## Si(110), with one H on each top Si atom, etch step (*Si)(*SiH)2SiH + H2(g) → (*Si)(*SiH)SiH2 + *SiH2 (H2 breaking the Si-Si chain bond), 1.25 nm² cell
HSE06-D3(BJ)//r2SCAN+rVV10 results
remark: r2SCAN+rVV10 missed its lab check on barriers
E(TS) − E(adsorbed reactants): 2.92 eV
transition-state energy relative to the separated reactants: 2.87 eV
reverse activation energy: 2.10 eV

## intermediate in the aqueous cleavage of the Si-O bond of Si(OH)2-O in the ring Si(OH)2O(SiH2O)2 (a cluster model of strained SiO2) by F⁻, 3 further explicit waters, etchant at 1 mol/L, associative path; at this point: adduct
ωB97M-V/SMD//B3LYP-D4 results
Si-O Wiberg bond order (bond to the leaving group): 0.65
intrinsic atomic orbital (IAO) charge on the Si center: 1.89 e
IAO charge on the leaving O: -1.02 e
Si-F Wiberg bond order (new bond): 0.44

## Cu(111) slab, initially bare, with O surface coverage of 13.7 atoms per square nanometre, 0.66 nm² cell
r2SCAN+rVV10 results
remark: a rebuilt layer, which a real surface needn't reach; from a provisional projection
ICOHP averaged over the bonds from added O to its Cu neighbours (4 bonded, one or more over 0.6 Å higher than the O): -2.28 eV
mean ICOBI bond order of O–Cu bonds for an added O atom bound to 4 Cu with at least one of them over 0.6 Å higher than itself: 0.27

## α-Al₂O₃, Hᵢ, charge 0, spin 1/2, about S6 symmetry, nucleus: H with 2 Al at 1.93 Å and 6 O at 2.03 Å, part of the defect and with the most spin
hybrid DFT (HSE06) results
remark: this charge is never the stable one
isotropic component of the ¹H hyperfine tensor: 1420 MHz
T(¹H) (A∥ = A_iso + 2T): 8.29 MHz
net spin within the atom's Voronoi cell: 0.661 electrons
net s-electron spin within the atom's projector augmented-wave sphere: 0.369 electrons
N_p↑ − N_p↓ in the atom's PAW sphere: 0.001 electrons

## interstitial Al in amorphous Zr₆₁Ni₃₉, relaxed from the largest voids, mean over sites
DFT (r2SCAN) results
remark: not checked against measurements; a learned potential made the glass; other atoms move most in some hops
solution energy at the saddle point of the lowest-barrier hop, relative to bulk Al: 0.33 eV

## the reaction Ru(Me-amd)2* + H* → Ru(Me-amd)* + HMe-amd* on Al-terminated RuAl(100), HMe-amd: N,N'-dimethylacetamidine, Me-amd: N,N'-dimethylacetamidinate
optB88-vdW//rev-vdW-DF2 results
remark: this method puts whole depositions too far uphill
ΔE_rxn (species adsorbed separately): 0.60 eV

## hydroxylated tetragonal SrTiO3(001), SrO-ended, with 3.3 OH that bridge two Sr and 3.3 lattice OH per nm², etch step HBr(g) → Br (on 2 Sr) + H (on 1 O) (HBr splitting its H-Br bond, starting over Sr and O), 1.21 nm² cell
RPBE//r2SCAN+rVV10 results
remark: not checked against measurements; the surface is metastable, as it has a lower form
product energy with respect to the separated reactants: -1.58 eV
energy of reaction ΔE_r for the same dissociation to the most energetically favorable product found (referenced to separated reactants, bonding not necessarily as written): -1.57 eV

## clean Ru(0001), band of the torsion of CH3 bonded to N (mixed with the skeletal bend at N bonded to two C, Hf and Ru; rock of CH3 bonded to N; the higher in wavenumber of 2 such; one mode per cell) at the reacting site after the step Hf(NMe2)4 → Hf(NMe2)3* + NMe2*, 1.0 nm² cell
rev-vdW-DF2 results
remark: not checked against measurements; the product may have lower forms
infrared intensity I_⊥ (per cell, field perpendicular to the surface plane): 0.8 km/mol